Computed values

Ru(0001), with a quarter layer of O in hcp hollows (2×2), reaction HfCl4 → HfCl3* + Cl* at a full inhibitor layer of (dimethylamino)trimethylsilane (bound by SiMe3(NMe2) → SiC3H9* + C2H6N*; 1.1 per nm²), less one molecule per cell,, 1.76 nm² cell by optB88-vdW//r2SCAN+rVV10 (remark: not checked against measurements) → TS energy relative to separated reactants -2.12 eV, transition-state energy relative to the adsorbed state 0.47 eV, inhibitor-induced shift in transition-state energy (inhibited minus uninhibited surface, each at its best site) -0.22 eV, reaction energy to the adsorbed products, relative to the separated reactants -2.33 eV
amorphous HfO2 with 6.7 OH per nm², reaction O-H* + HfCp(OMe)3 → O-Hf(C5H5)(OMe)2* + MeOH (HfCp(OMe)3 = (cyclopentadienyl)trimethoxohafnium) at a full inhibitor layer of aniline (bound by aniline + OH* → C6H6N* + H2O; 4.2 per nm²), less one molecule per cell,, 1.19 nm² cell by HSE06-D3(BJ)//r2SCAN+rVV10 (remark: not checked against measurements; one patch of a glass that a learned potential made; the top may be a constrained point on the way into the layer) → TS energy relative to separated reactants -0.41 eV, inhibitor-induced shift in transition-state energy (inhibited minus uninhibited surface, each at its best site) 1.53 eV
a-SiO2 with an OH site density of 4.1 sites/nm², reaction O-[C3H9Si]* + GaCl3 → O-GaCl2* + [C3H9Si]Cl at a full inhibitor layer of (dimethylamino)trimethylsilane (bound by SiMe3(NMe2) + H* → SiC3H9* + C2H7N; 2.8 per nm²), less one molecule per cell,, surface cell area 1.45 nm² by ωB97M-V//r2SCAN+rVV10 (remark: not checked against measurements; one patch of a glass that a learned potential made; the slab has a lower form) → TS energy relative to separated reactants 0.39 eV, transition-state energy relative to the adsorbed state 1.49 eV, reaction energy to the adsorbed products, relative to the separated reactants -0.42 eV, reaction energy to the fully separated products, referenced to the separated reactants -0.04 eV
wurtzite CoO(0001) with 5.7 bridging OH per nm² (a model of cobalt's native oxide), reaction Ru(tmm)(CO)3 → Ru(tmm)(CO)2* + CO (Ru(tmm)(CO)3 = tricarbonyl(trimethylenemethane)ruthenium) at a full inhibitor layer of 3-hexyne (bound by hexyne + H* → C6H11*; 2.8 per nm²), 1.40 nm² cell by HSE06-D3(BJ)//r2SCAN+rVV10 (remark: not checked against measurements; from a constrained structure, not a true saddle) → TS energy relative to separated reactants 4.16 eV, transition-state energy relative to the adsorbed state 4.53 eV, inhibitor-induced shift in transition-state energy (inhibited minus uninhibited surface, each at its best site) 2.98 eV
uncovered cubic TaN(100) in a distorted form, reaction MoO2Cl2 → MoO2Cl* + Cl* at a full inhibitor layer of pyridine (bound by pyridine → C5H4N* + ½ H2; 5.2 per nm²), surface cell area 1.54 nm² by rev-vdW-DF2//r2SCAN+rVV10 (remark: not checked against measurements; the ideal slab's distortion is peculiar to this cell; the reference layer relaxed to a lower form) → TS energy relative to separated reactants 1.94 eV, inhibitor-induced shift in transition-state energy (inhibited minus uninhibited surface, each at its best site) 6.86 eV, reaction energy to the adsorbed products, relative to the separated reactants 0.57 eV
bare copper(110), reaction HfCl4 → HfCl3* + Cl* at a full inhibitor layer of butanethiol (bound by BuSH → C4H9S* + ½ H2; 5.6 per nm²), less one molecule per cell,, surface cell area 1.08 nm² by rev-vdW-DF2//r2SCAN+rVV10 (remark: not checked against measurements; the inhibitors move aside, over an unknown barrier; the top may be a constrained point on the way into the layer) → TS energy relative to separated reactants 0.96 eV, inhibitor-induced shift in transition-state energy (inhibited minus uninhibited surface, each at its best site) 2.18 eV
disordered RuO2 layer on Ru(0001), with 3.8 OH per nm² (a model of ruthenium's native oxide), reaction O-H* + Hf(NMe2)4 → O-Hf(NMe2)3* + HNMe2 (Hf(NMe2)4 = tetrakis(dimethylamido)hafnium) at a full inhibitor layer of bis(dimethylamino)dimethylsilane (bound by SiMe2(NMe2)2 + H* → SiC4H12N* + C2H7N; 1.9 per nm²), less one molecule per cell,, 1.57 nm² cell by r2SCAN+rVV10 (remark: not checked against measurements; from a constrained structure, not a true saddle; its electronic state is in doubt; one patch of a glass that a learned potential made; the products lie above the transition state) → TS energy relative to separated reactants -3.35 eV, inhibitor-induced shift in transition-state energy (inhibited minus uninhibited surface, each at its best site) -0.02 eV
hydroxylated (0001) surface of hexagonal La2O3 with 10.0 OH groups per nm², reaction MoO2Cl2 → MoO2Cl* + Cl*, surface cell area 1.20 nm² by ωB97M-V//r2SCAN+rVV10 (remark: r2SCAN+rVV10 missed its lab check on barriers; a higher saddle may lie on the way; an unconfirmed saddle; other bonds change too; the slab has a lower form; the surface has many forms, and lower ones may exist) → TS energy relative to separated reactants -2.97 eV
bare molybdenum(110), reaction [C6H13S]* + MoCl5 → Cl* + [C6H13S]MoCl4* at a full inhibitor layer of hexanethiol (bound by HexSH → C6H13S* + ½ H2; 5.9 per nm²), surface cell area 1.54 nm² by r2SCAN+rVV10 (remark: not checked against measurements; the top may be a constrained point on the way into the layer) → TS energy relative to separated reactants 0.67 eV
bare (100) face of TiN, reaction Co(CO)3(NO) → Co(CO)2(NO)* + CO*, surface cell area 1.16 nm² by rev-vdW-DF2//r2SCAN+rVV10 (remark: r2SCAN+rVV10 missed its lab check on barriers; from a constrained structure, not a true saddle; its electronic state is in doubt) → TS energy relative to separated reactants -1.14 eV
bare platinum(111), reaction Ru(acac)3 → Ru(acac)2* + acac* (Ru(acac)3 = tris(acetylacetonato)ruthenium), surface cell area 1.67 nm² by RPBE//r2SCAN+rVV10 (remark: r2SCAN+rVV10 missed its lab check on barriers; a higher saddle may lie on the way; its electronic state is in doubt; the saddle may be that of another motion) → TS energy relative to separated reactants 2.84 eV
a-Al2O3 with an OH site density of 7.2 sites/nm², reaction O-H* + MoO2Cl2 → O-MoO2Cl* + HCl at a full inhibitor layer of octylphosphonic acid (bound by OctPO3H2 → OctPO3H2*; 4.5 per nm²), less one molecule per cell,, surface cell area 1.11 nm² by optB88-vdW//r2SCAN+rVV10 (remark: not checked against measurements; from a constrained structure, not a true saddle; one patch of a glass that a learned potential made; the reference layer relaxed to a lower form; the slab has a lower form; the top may be a constrained point on the way into the layer) → TS energy relative to separated reactants 0.16 eV
bare tungsten(110), reaction Ta(NtBu)(NMe2)3 → Ta(NtBu)(NMe2)2* + NMe2* (Ta(NtBu)(NMe2)3 = (tert-butylimido)tris(dimethylamido)tantalum) at a full inhibitor layer of aniline (bound by aniline → C6H6N* + ½ H2; 2.7 per nm²), less one molecule per cell,, surface cell area 1.48 nm² by optB88-vdW//r2SCAN+rVV10 (remark: not checked against measurements) → TS energy relative to separated reactants -0.18 eV, inhibitor-induced shift in transition-state energy (inhibited minus uninhibited surface, each at its best site) 3.54 eV, reaction energy to the adsorbed products, relative to the separated reactants -0.94 eV
AlN(0001), with NH2 on three in four of the top Al atoms and NH3 on the rest, carrying the product of N-H* + MoO2(acac)2 → N-MoO(OH)(acac)2*, reaction MoO(OH)(acac)2* + H2 → MoHO(acac)2* + H2O, 1.00 nm² cell by HSE06-D3(BJ)//r2SCAN+rVV10 (remark: not checked against measurements; the polar slab has an unscreened field; the precursor's own reaction is doubtful; the reference surface relaxed to a lower form) → TS energy relative to separated reactants 1.86 eV, reaction energy to the adsorbed products, relative to the separated reactants -0.02 eV, reaction energy to the fully separated products, referenced to the separated reactants 0.52 eV, byproduct desorption energy, E_des 0.54 eV
bare NiSi(010), in the setting Pnma, whose b is the shortest axis, reaction RuCp2 → Ru(C5H5)* + C5H5* (RuCp2 = bis(cyclopentadienyl)ruthenium), 1.13 nm² cell by r2SCAN+rVV10 (remark: this method missed its lab check on barriers; a higher saddle may lie on the way; a structure isn't fully relaxed; crowded by its periodic images; the path was followed in a higher electronic state; the slab has a lower form) → TS energy relative to separated reactants -0.81 eV
native oxide of molybdenum, modeled as amorphous MoO3 with 4.1 OH per nm², reaction Hf(NMe2)4 → Hf(NMe2)3* + NMe2* (Hf(NMe2)4 = tetrakis(dimethylamido)hafnium) at a full inhibitor layer of 3-hexyne (bound by hexyne + H* → C6H11*; 2.7 per nm²), less one molecule per cell,, surface cell area 1.46 nm² by rev-vdW-DF2//r2SCAN+rVV10 (remark: not checked against measurements; a surface atom is drawn up, over an unknown barrier; from a constrained structure, not a true saddle; one patch of a glass that a learned potential made) → TS energy relative to separated reactants -0.83 eV, inhibitor-induced shift in transition-state energy (inhibited minus uninhibited surface, each at its best site) 0.25 eV